With HSE06, we obtain for the Hf–vacancy complex (Hf_Al–V_Al) in wurtzite aluminum nitride (P6_3mc) (charge 0, spin 1, about Cs symmetry, nucleus: N with 4 Al at 1.89 to 1.90 Å, 2.9 Å from the atom with the most spin, mean of 2 alike) an a_iso(¹⁴N) of 2.02 MHz, an axial part b of the ¹⁴N hyperfine interaction (A∥ = a_iso + 2b) of 1.11 MHz, an e²Qq/h (¹⁴N) of 0.03 MHz, an integrated spin magnetization in the atom's Voronoi volume of 0.037 electrons, a spin-up minus spin-down s occupation in the atom's PAW sphere of 0.002 electrons and a p-projected spin magnetization within the atom's PAW sphere of 0.028 electrons.